Calculated properties

With r2SCAN+rVV10, we obtain for Rb3Y2PuTe6 [C2/m] an electron effective mass along a of 7.7 m_e and an electron mass parallel to the b-axis of 14 m_e.
With r2SCAN meta-GGA, we obtain for AgZrF6 [P-1] an electron effective mass me* at 6° from c of 13 m_e and an electron effective mass at 7° from the a axis of 29 m_e.
Calculations on FePtInO6 [P42nm] with r2SCAN+U yield a conduction-band effective mass parallel to the ab plane of 1.8 m_e and a me* along c of 18 m_e.
Calculations on TeO2 (tellurium(IV) oxide) [C2/c] with r2SCAN+rVV10 yield an electron effective mass at 27° from the normal to the bc plane of 0.36 m_e, an electron effective mass me* at 27° from c of 0.47 m_e and an electron mass parallel to the b-axis of 1.3 m_e.
With r2SCAN+U, we obtain for BaSr3Co4O12 [P1] an electron effective mass at 17° from the a axis of 6.6 m_e, an effective electron mass along a direction 16° from [010] of 12 m_e and an electron effective mass at 16° from [111] of 20 m_e.
Calculations on C22H36CdN6O10S4 [P-1] with r2SCAN+rVV10 yield an electron effective mass at 16° from [101] of 2.9 m_e, an electron effective mass at 20° from [110] of 6.8 m_e and an electron effective mass at 17° from [1−1−1] of 15 m_e.
With r2SCAN+rVV10, we obtain for Cd4Te3Se [Pmm2] a me* along c of 0.099 m_e, an electron effective mass along a of 0.10 m_e and an electron mass parallel to the b-axis of 0.10 m_e.
Calculations on Rb4SnO3 [Cc] with r2SCAN+rVV10 yield an electron mass 17° off the ab-plane normal of 1.0 m_e and an electron effective mass at 17° from the a axis of 1.8 m_e.
Calculations on VSbO5 [C2/c] with r2SCAN meta-GGA yield an electron effective mass me* at 6° from c of 1.1 m_e, an electron mass parallel to the b-axis of 1.2 m_e and an electron effective mass at 6° from the normal to the bc plane of 1.9 m_e.
Calculations on RbTlFe2I8 [C2/m] with r2SCAN+U+rVV10 yield an electron mass parallel to the b-axis of 6.0 m_e, an electron effective mass me* at 12° from c of 13 m_e and an electron effective mass at 12° from the normal to the bc plane of 35 m_e.
With r2SCAN+U, we obtain for Cr3V(PO4)6 [P1] an electron effective mass at 20° from [01−1] of 5.6 m_e, an electron effective mass at 17° from [1−10] of 6.5 m_e and an electron effective mass at 8° from [101] of 16 m_e.
Calculations on CmP5 [P21/m] with r2SCAN meta-GGA yield an electron effective mass at 11° from [101] of 0.50 m_e, an electron effective mass at 7° from [10−1] of 0.73 m_e and an electron mass parallel to the b-axis of 1.1 m_e.
With r2SCAN+rVV10, we obtain for (NH3OH)C3H2O2N9 [P1] an electron effective mass at 3° from the a axis of 5.3 m_e, an effective electron mass along a direction 17° from [010] of 10 m_e and an electron mass 16° off the ab-plane normal of 20 m_e.
With r2SCAN+rVV10, we obtain for GaAlSb2 [R3m] a conduction-band effective mass parallel to the ab plane of 0.063 m_e and a me* along c of 0.12 m_e.
With r2SCAN meta-GGA, we obtain for NaBiZn2F8 [Cmmm] an electron mass parallel to the b-axis of 0.62 m_e, a me* along c of 1.1 m_e and an electron effective mass along a of 1.2 m_e.
With r2SCAN+U, we obtain for SrCoTeO5 [C2/c] an electron effective mass at 9° from [10−1] of 0.47 m_e, an electron mass parallel to the b-axis of 0.50 m_e and an electron effective mass at 3° from [101] of 0.52 m_e.